First-principles data

- Al<sub>8</sub>SbAs<sub>7</sub> (#216), oxygen interstitial (O<sub>i</sub>), chemically ordered alloy: HSE O–Al nearest-neighbour bond length for charge +1 1.81 Å, O–Al nearest-neighbour bond length for charge 0 1.92 Å, O–Al nearest-neighbour bond length for charge -1 1.92 Å, O–Al nearest-neighbour bond length for charge -2 1.97 Å